Computed values

r²SCAN+rVV10 predicts that Cs2CeThSe4 in P2/m has an electronic density of states at the Fermi level N(E_F) of 0.72 per eV per atom. r²SCAN shifted to the HSE06 gap + spin-orbit coupling gives RbPaN₂ in R3̄m, No. 166 a direct optical absorption onset E_onset at 1 μm⁻¹ of 3.10 eV, a computed energy difference ΔE (absorption onset minus band gap) of 0.33 eV, a direct optical absorption onset E_onset at 10 μm⁻¹ of 3.57 eV, a direct absorption coefficient at 589 nm of 0.00 per μm and a theoretical maximum power conversion efficiency of a 0.5 μm thick solar cell from direct absorption of 3.5 %. DFT-r2SCAN gives Y3CrAl3Si2 in P-62m a B_0 of 91 GPa. r²SCAN+U predicts that Sr₂MnUO₆ in P2₁/c, No. 14 has a mean combined spin moment of each Mn atom and the polarization it induces of 5 μ_B. DFT-r2SCAN gives Pd₂Pt₂Cu₃ in C2/m, No. 12 a volume per atom of 13.6 Å³/atom. DFT-r2SCAN gives Ba₂Au₃AlSn₄ in P4̄m2, No. 115 a C_abs/V of a small sphere in water (400–700 nm) of 15 μm²/μm³ and a C_abs/V of a small sphere in water (700–1350 nm) of 7.3 μm²/μm³. DFT-r2SCAN predicts that HoAcO₃ in Pnma, No. 62 has a b-axis electron effective mass of 0.35 m0, a m_e* along a of 0.37 m0 and an electron mass parallel to the c-axis of 0.38 m0. r²SCAN+rVV10 shifted to the HSE06 gap gives C₈H₅F₃O₂ in P2₁/c, No. 14 a n(0) of 1.71, an ε_∞ of 2.92, a RI at 589 nm of 1.75, a static electronic birefringence of 0.219, a birefringence value (Δn) at λ = 589 nm of 0.250 and a ν_d of 21.